Y_Mo in molybdenite (MoS2) [P63/mmc] was studied in r2SCAN+rVV10 with HSE06 band edges (remark: the carriers may be the host's own; this method missed its lab check on levels), where its ZPL of the conduction-band-to-defect transition (initial charge state 0) equals 1.31 eV, its lattice reorganization energy λ (e⁻ capture, initial q = 0) equals 0.02 eV and its FWHM at 300 K of the luminescence from electron capture by a centre of charge 0 equals 0.07 eV.